{"formula": "Si DB backed by three Si atoms near the Si(001)/SiO2 interface, interface model 3", "case": "0.8 Å into the Si from interface 2, total charge -1, reaction: Si-H + H in a bond of the channel → bare Si + H2", "xc": "DFT-HSE06", "remark": "one path at one site in one model; the bonds that change differ from those named; this method missed its lab check", "energy of the transition state relative to the neutral dangling bond alone, H2 in the gas and an electron at the conduction edge of Si [eV]": 1.03}